DFT results

r2SCAN with HSE06 band edges gives Cr on Si's site in KSi2P3 (space group C2/c) (site 8f at 0.22 0.44 0.63, in the growth that favours it most) (remark: further charges may be stable) a formation energy (charge +2, Fermi level at VBM) of 0.94 eV, a formation energy (charge +1, Fermi level at VBM) of 0.86 eV, a formation energy (charge 0, Fermi level at VBM) of 1.51 eV and a formation energy (charge -1, Fermi level at VBM) of 3.01 eV. r2SCAN predicts that C on As's site next to N on As's site in zinc-blende GaAs (space group F-43m) has a ΔE relative to the closest pair (lowest found, q = -1, d = 5.67 Å) of -0.17 eV.